DFT results

compound	system	functional	remark	result
dried amorphous SiO2, with strained, exposed Si and 1.4 free OH per nm²	HfCl4 adsorbed, 1.45 nm² cell, gas at 10 Pa	transition-state theory on HSE06-D3(BJ)//r2SCAN+rVV10	not checked against measurements; one patch of a glass that a learned potential made; the slab has a lower form	log10 θeq of the intact molecule at 250 °C, neglecting reactions -1.1
bare Ru(0001)	reaction [C4H9S]* + Hf(MeCp)2Me2 → Me* + [C4H9S]Hf(MeCp)2Me (Hf(MeCp)2Me2 = dimethylbis(methylcyclopentadienyl)hafnium) at a full inhibitor layer of butanethiol (bound by BuSH → C4H9S* + ½ H2; 5.7 per nm²), less one molecule per cell,, 1.57 nm² cell, gas at 10 Pa	transition-state theory on r2SCAN+rVV10	not checked against measurements; from a constrained structure, not a true saddle; with estimated vibrations	log10(ν / s⁻¹) of the reaction out of the adsorbed state at 250 °C 11.8; log10 of the rate constant from the adsorbed state in s⁻¹ at 250 °C -29.0
non-crystalline HfO₂ with 6.7 surface OH groups per square nanometer	reaction O-H* + Si(nPr)Cl3 → O-Si(nPr)Cl2* + HCl (Si(nPr)Cl3 = trichloro(propyl)silane), 1.19 nm² cell	ωB97M-V//r2SCAN+rVV10	r2SCAN+rVV10 missed its lab check on barriers; a higher saddle may lie on the way; includes a rearrangement of the surface; one patch of a glass that a learned potential made; other bonds change too; the saddle may be that of another motion	activation energy from the adsorbed state 0.37 eV
bare W(110)	reaction Hf(NMe2)4 → Hf(NMe2)3* + NMe2* (Hf(NMe2)4 = tetrakis(dimethylamido)hafnium) at a full inhibitor layer of aniline (bound by aniline → C6H6N* + ½ H2; 2.7 per nm²), 1.48 nm² cell, gas at 10 Pa	transition-state theory on optB88-vdW//r2SCAN+rVV10	not checked against measurements; the inhibitors move aside, over an unknown barrier; with estimated vibrations	log10 of the rate constant from the adsorbed state in s⁻¹ at 250 °C -9.6
bare TiN(100)	reaction C2H5S* → C2H5* + S* at a full inhibitor layer of diethyl disulfide (bound by Et2S2 → 2 C2H5S*; 2.8 per nm²), 1.78 nm² cell	rev-vdW-DF2//r2SCAN+rVV10	r2SCAN+rVV10 missed its lab check on layers' densities and losses; the products may lie far above their lowest places	ΔEr (products adsorbed on the surface) 1.51 eV
Cu(111) (clean surface)	(2,4-dimethylpentadienyl)(ethylcyclopentadienyl)ruthenium adsorbed on a full inhibitor layer of acetylacetone (enol) (bound by Hacac → C5H7O2* + ½ H2; 2.7 per nm²), less one molecule per cell,, 1.48 nm² cell	transition-state theory on r2SCAN+rVV10	not checked against measurements; with estimated vibrations	Arrhenius activation energy for molecular desorption (250 °C) 1.03 eV; log₁₀ of the Arrhenius prefactor for desorption of the intact molecule, in s⁻¹, at 250 °C 18.9; log10 of the rate constant for non-dissociative desorption in s⁻¹ at 150 °C 6.5; log10 of the rate constant for non-dissociative desorption in s⁻¹ at 250 °C 8.9; log10 of the rate constant for non-dissociative desorption in s⁻¹ at 350 °C 10.5
model native oxide of Mo: a-MoO₃, 4.1 OH nm⁻²	reaction O-[C4H12NSi]* + MoCl5 → O-MoCl4* + [C4H12NSi]Cl at a full inhibitor layer of bis(dimethylamino)dimethylsilane (bound by SiMe2(NMe2)2 + H* → SiC4H12N* + C2H7N; 2.0 per nm²), 1.46 nm² cell	r2SCAN+rVV10	not checked against measurements; one patch of a glass that a learned potential made	transition-state energy relative to the separated reactants -0.03 eV; final-state energy with products adsorbed, relative to reactants at infinite separation -0.48 eV; ΔE_rxn (separated reactants → separated products) -0.22 eV
Mo(110) (clean surface)	Mo(CO)6 adsorbed on a full inhibitor layer of benzenethiol (bound by PhSH → C6H5S* + ½ H2; 2.0 per nm²), less one molecule per cell,, 1.54 nm² cell, gas at 10 Pa	transition-state theory on r2SCAN+rVV10	not checked against measurements; the adsorbed molecule has taken so much charge that it has all but reacted; with estimated vibrations	log10 θeq of the intact molecule at 250 °C, neglecting reactions 0.0
Si(100)-(2×1), with one NH2 and one H on each dimer, and every NH2 on the same side of the row	reaction N-H* + Ru(tmm)(CO)3 → N-Ru(CO)3(tmm·H)* (Ru(tmm)(CO)3 = tricarbonyl(trimethylenemethane)ruthenium), 1.18 nm² cell	ωB97M-V//r2SCAN+rVV10	not checked against measurements	final-state energy with products adsorbed, relative to reactants at infinite separation -0.07 eV
non-crystalline Al₂O₃ with 7.2 surface OH groups per square nanometer	reaction C4H10O3P* + H2O → BuPO3H2 + OH* at a full inhibitor layer of butylphosphonic acid (bound by BuPO3H2 + OH* → PC4H10O3* + H2O; 5.4 per nm²), 1.11 nm² cell, gas at 10 Pa	transition-state theory on ωB97M-V//r2SCAN+rVV10	r2SCAN+rVV10 missed its lab check on layers' densities and losses; an upper limit; one patch of a glass that a learned potential made; other bonds change too; the loss may only thin the layer; the reference surface relaxed to a lower form; the slab has a lower form	log10(net TOF / s⁻¹) at 150 °C, without competing reactions -10.8; log10(net TOF / s⁻¹) at 250 °C, without competing reactions -7.4; log10(net TOF / s⁻¹) at 350 °C, without competing reactions -6.0; log10(net TOF / s⁻¹) at 450 °C, without competing reactions -5.2